{"formula": "clean (110) surface of molybdenum", "case": "surface Mo atom (bonded to H and 10 Mo; level with the adsorbate-free surface's top heavy atom) beside intact adsorbed Hf(NEt2)4, coverage 0.65 per nm²", "xc": "PBEsol ΔSCF on r2SCAN+rVV10 geometries", "remark": "its lab check passed, but had no case like this", "core-level Mo 3d5/2 binding energy (from the Fermi level, calibrated to one measured line) [eV]": 227.65, "core-level Mo 3d5/2 binding-energy shift (relative to the substrate's own line) [eV]": -0.25}